Compound, Space group, Case, Functional, Remark, Result
LaCoP, I41md, +1.6% biaxial strain in the (001) plane, HSE06, without LO-TO splitting, highest zone-center phonon 307 cm⁻¹
TaTi2Ru, P4/mmm, -, WC, doubtful: it includes the strain energy of another functional's geometry, formation energy -0.4 eV per atom
CuInSiSe4, I-4, -, PBEsol, -, electron effective mass 0.15 electron masses
BaAuO2, C2/m, -, PBEsol, -, formation energy -1.6 eV per atom
Co4HfNbSi4, Cmmm, -, RPA@r2SCAN, -, formation energy -0.5 eV per atom
GaSnSb, P-3m1, +1.5% uniaxial strain along [1-100], MACE-MPA-0 (machine-learned potential), -, "energy relative to the unstrained cell 0.950 meV/atom; uniaxial stress, positive in tension 0.630 GPa"
LiAlTe2, I-42d, -, MS2, doubtful: it includes the strain energy of another functional's geometry, formation energy -0.8 eV per atom
Mo2WSi6, C222, -, PBEsol+DMFT, -, largest lasting moment of a d shell in the paramagnet 0.000 μB; largest instantaneous moment of a d shell 1.674 μB
Sc2InBN4, R3m, -, HSE06, -, calculated band gap 1.8 eV
Cs2O8IBr, I-4m2, -, PBEsol+D3(BJ), -, volume 20 Å³ per atom
SrPtAl, P-62m, -, vdW-DF-cx, -, volume 21 Å³ per atom
ordered Mg0.5Hg0.5Te, Pmn21, -, PET-MAD-S 1.6 (machine-learned potential), without LO-TO splitting, highest zone-center phonon 265 cm⁻¹
Pt2InGa, P4/mmm, -, LDA, -, density of states within about 0.2 eV of the Fermi level 0.404 states/eV per atom
Ti2Si3C5, I-4m2, -, LDA, -, calculated band gap 0.2 eV
Sn3Se4Te2, P-3m1, -0.8% uniaxial strain along [11-20], r2SCAN+D3(BJ), -, "density of states within about 0.2 eV of the Fermi level 0.159 states/eV per atom; energy relative to the unstrained cell 0.359 meV/atom; uniaxial stress, positive in tension -0.534 GPa"
TaSn, P213, -, HSE06, -, density of states within about 0.2 eV of the Fermi level 0.275 states/eV per atom
NiCuAl2, R3m, -, PBEsol, -, elastic Debye temperature 437.8 K
Ba2Mg2O2SeTe, P3m1, -, r2SCAN, -, electron effective mass 0.29 electron masses
In3GaSeS3, Pm, -, HSE06, without LO-TO splitting, highest zone-center phonon 353 cm⁻¹
Tl2HSeBr, P21/m, -1.2% biaxial strain in the (001) plane, M05-2X, -, calculated smallest direct gap 4.534 eV
Ru2SiP, P4/mmm, -, vdW-DF2, -, formation energy 0.0 eV per atom
Fr2Ag3Cl5, C2/m, on the lattice of Fr2Na3Cl5, PBEsol, -, calculated smallest direct gap 1.923 eV
Mg2LaCu2, I4/mmm, on the lattice of Mg2LaPt2, r2SCAN, -, "density of states within about 0.2 eV of the Fermi level 0.608 states/eV per atom; Drude plasma energy (mean over directions) 5.404 eV; Drude plasma energy (in the basal plane) 5.458 eV; Drude plasma energy (along c) 5.293 eV; resistivity times mean free path, ρλ (mean over directions) 10.82 10⁻¹⁶ Ω m²; resistivity times mean free path, ρλ (in the basal plane) 10.89 10⁻¹⁶ Ω m²"
MgAl2SnO6, R3, +1% biaxial strain in the (0001) plane, r2SCAN, -, lowest optical phonon at the zone centre (negative if imaginary) 221.1 cm⁻¹; mean electronic relative permittivity 3.426; long-wavelength refractive index (mean over directions) 1.851; birefringence (extraordinary less ordinary index) -0.045